According to QSGW, tin sesquioxide [R-3] has a least direct gap by QSGW of 5.17 eV.

At the QSGW level, rutile tin dioxide [P42/mnm] shows a least direct gap by QSGW of 4.72 eV. When it is measured, the band gap is 3.6 eV (n-type).